DFT results

When the (110) surface of alpha-NaVO3 (space group C2/c) (13.8 Å film) is calculated with HSE06, the electron affinity is 3.50 eV.
When neutral V_Ga (site 2 of 3) in InGa2As3 (space group Pmm2) (24 atoms/cell) is calculated with r2SCAN, the mean outward shift of the defect site's first shell of neighbours is -0.270 Å and the largest shift of a host atom is 0.452 Å.
When the (110) surface of HfTiNbSn (space group P4mm) (12.3 Å film) is calculated with OFR2 (remark: doubtful: it includes the strain energy of another functional's geometry), the surface energy is 1.65 J/m².
When S_Te in stannite-type Cu2CdSnTe4 (25% S doping) is calculated with revPBE0 (remark: doubtful), the calculated widest gap near the Fermi level is 1.350 eV.
When a neutral Sn interstitial in MgLaSn (space group P31m) (27-atom cell, from the pure elements) is calculated with r2SCAN+D3(BJ)-ATM+SOC (remark: doubtful: it includes the strain energy of another functional's geometry), the defect formation energy is 0.92 eV.
We ran MS1 on As_S in CuBSSe (space group I212121) (on 1 of 8 sublattice sites) and found that its calculated widest gap near the Fermi level is 1.509 eV and its calculated gap between filled and empty levels is 0.161 eV.
We ran HSE06 on the (11-20) surface of CsBrF6 (space group R-3m) (8.6 Å film) and found that its ionization potential is 8.75 eV.
When the Rh8Pt(100) surface (space group I4/mmm) (slab thickness = 8.1 Å) is calculated with TM, the work function is 4.49 eV.
We ran r2SCAN on neutral Ca_i in CaMgCu (space group Pbcm) (24 atoms/cell) and found that its largest shift of a host atom is 0.927 Å.
We ran PET-OMat-S (machine-learned potential) on Mn2Co3Si (space group Cmmm) and found that its bulk modulus is 197 GPa.
When Cu2Bi2O2SSe (space group P4mm) is calculated with MACE-MPA-0+D3(BJ) (machine-learned potential) (remark: without LO-TO splitting), the top optical phonon is 416 cm⁻¹.
When In_Si in beta-strontium orthosilicate (on 1 of 4 sublattice sites) is calculated with PBEsol+D3 (remark: doubtful: it includes the strain energy of another functional's geometry), the substitution energy is 7.92 eV.
We ran r2SCAN on the Au5Cu4(001) surface (space group I4/mmm) (slab thickness = 3.6 Å) (remark: doubtful) and found that its density of states within about 0.2 eV of the Fermi level is 0.438 states/eV per atom.
We ran vdW-DF2 on ordered Ba0.5Sr0.5HBr2 (space group Pm) and found that its volume is 30.1 Å³ per atom.
We ran HISS on Zn substituting for Mg in Mg4Rh7As6 (space group Im-3m) (1 in 8) and found that its density of states within about 0.4 eV of the Fermi level is 0.237 states/eV per atom.
We ran BEEF-vdW on the MgLa2HfO6(11-20) surface (space group R-3) (slab thickness = 5.7 Å) and found that its ionization potential is 5.80 eV.